## CrCo3Ni (Cm, #8)
PET-OMat-S (machine-learned potential) results
E_form: 0.05 eV per atom

## TaZrSi4 (Cm, #8)
rev-vdW-DF2 results
remark: doubtful: it includes the strain energy of another functional's geometry
E_form: -0.07 eV per atom

## MnNi7 (Fm-3m, #225)
LDA results
remark: doubtful: it includes the strain energy of another functional's geometry
E_form: 0.03 eV per atom

## AgSbTe2 (Pnma, #62)
MACE-MPA-0+D3(BJ) (machine-learned potential) results
E_form: -0.02 eV per atom
experiment: AgSbTe2 (Fm-3m): formation enthalpy -44.5 kJ/mol (298 K, EMF)

## LaPtAl3 (I4mm, #107)
vdW-DF3-opt1 results
E_form: -0.86 eV per atom

## Sc2PdGa3 (P3m1, #156)
OFR2 results
E_form: -0.73 eV per atom

## V4GaPb (P4/mmm, #123)
SevenNet-l3i5 (machine-learned potential) results
E_form: 0.02 eV per atom

## TaIrTiAl (F-43m)
RPA@PBEsol results
remark: not the ground state; doubtful: it includes the strain energy of another functional's geometry
E_form: -0.45 eV per atom